Simulation summary

* exit-channel complex of the gas-phase SiHCl2CH3 + Al(CH3)3 → SiHCl(CH3)2 + Al(CH3)2Cl ligand exchange, singlet: PW6B95-D3(BJ)//ωB97X-D3(BJ) (remark: not checked against measurements) enthalpy minus the summed enthalpies of the isolated reactants, all at 298 K -126.2 kJ/mol